When triclinic C$_6$H$_{11}$NO$_2$ [P-1, #2] (+0.5% strain applied along the [010] axis) is calculated with r2SCAN+D3(BJ)-ATM (remark: doubtful: a label or description may not fit the structure that was computed), the harmonic average of the effective mass of holes over crystal directions is 4.301 mₑ and the uniaxial stress σ (positive in tension) is 0.183 GPa.

When rhombohedral Zn$_2$HfSiO$_6$ [R3, #146] is calculated with PBEsol, the harmonic average of the effective mass of holes over crystal directions is 2.962 mₑ, the G$_{VRH}$ is 105.9 GPa, the Hill-averaged Young's modulus is 273.8 GPa, the elastic modulus C$_{11}$ is 413.1 GPa and the elastic modulus C$_{12}$ is 175.5 GPa.

We ran r2SCAN on CaPb2Te3 [I4/mmm] (remark: doubtful) and found that its harmonic average of the effective mass of holes over crystal directions is 0.176 mₑ.

When cyclohexasulfur (S) (at 1.5 GPa) is calculated with r2SCAN, the harmonic average of the effective mass of holes over crystal directions is 2.375 mₑ.

We ran r2SCAN+D3(BJ) on tetragonal AgH$_4$WNO$_4$ [I-4, #82] (remark: doubtful) and found that its harmonic average of the effective mass of holes over crystal directions is 5.800 mₑ.

When monoclinic C$_2$H$_4$N$_2$Se$_2$ [P2$_1$/c, #14] is calculated with r2SCAN (remark: doubtful), the harmonic average of the effective mass of holes over crystal directions is 1.323 mₑ.

When C12H8AuN5O3 [C2] (under biaxial strain of +1.5% in the (001) plane, other dimensions fixed) is calculated with rVV10 (remark: doubtful), the harmonic average of the effective mass of holes over crystal directions is 3.025 mₑ.

Experimentally, unstrained TiO2 (anatase, I41/amd) has a hole mass of 0.8 m_e (298 K). When anatase TiO2 [I41/amd] (+1.12% shear strain between [001] and [100]) is calculated with PBEsol, the harmonic average of the effective mass of holes over crystal directions is 1.420 mₑ, the E(ε) − E(0) is 0.206 meV atom⁻¹ and the tangential stress is 0.525 GPa.

When MgAg2SiTe4 [I-42m] is calculated with PBEsol, the harmonic average of the effective mass of holes over crystal directions is 0.195 mₑ.

We ran HSE06 on Mg2PbCl6 [P-31m] (+3% biaxial strain in the (0001) plane) (remark: doubtful) and found that its harmonic average of the effective mass of holes over crystal directions is 0.934 mₑ.

When dimorphite (As$_4$S$_3$) [Pnma, #62] (at 2 GPa) is calculated with rev-vdW-DF2, the harmonic average of the effective mass of holes over crystal directions is 0.430 mₑ.

We ran PBEsol on palmierite-type Sr$_3$V$_2$O$_8$ (+0.75% strain applied along the [1-100] axis) (remark: doubtful) and found that its harmonic average of the effective mass of holes over crystal directions is 2.086 mₑ.

We ran r2SCAN on thiourea (CH$_4$N$_2$S) [Pnma, #62] (-1.2% strain applied along the [001] axis) and found that its harmonic average of the effective mass of holes over crystal directions is 1.384 mₑ.

We ran PBEsol on monoclinic Mg$_3$ZnSe$_3$Te [Pm, #6] and found that its harmonic average of the effective mass of holes over crystal directions is 0.370 mₑ.

When monoclinic Ag$_2$GeO$_3$ [Cc, #9] is calculated with PBEsol (remark: doubtful), the harmonic average of the effective mass of holes over crystal directions is 4.404 mₑ.

We ran optPBE-vdW on rhombohedral Mg$_3$Ga$_2$O$_6$ [R3m, #160] and found that its harmonic average of the effective mass of holes over crystal directions is 2.671 mₑ.